Computed values

a mean-field microkinetic model on RPBE//rev-vdW-DF2 (worse than guessing on published processes) gives thermal ALD of TaN on N-terminated ε-TaN(10-11) from Ta(N(CH3)2)5, then (CH3)2NNH2 (doses: 10 Pa for 2 s then 100 Pa for 10 s, with 5 s purges) (remark: this model missed its lab check; the model lacks some of a nitride's states, so a lack of growth may be false; the model has no sink for the precursor's carbon, so any that stays limits growth; no growth of TaN, with solid C favoured; that may be false, as this functional puts deposition too far uphill; not yet steady) a net growth per cycle (GPC) of N at 400 °C of 0.00 atoms/nm² and a net growth per cycle (GPC) of Ta at 400 °C of 0.00 atoms/nm².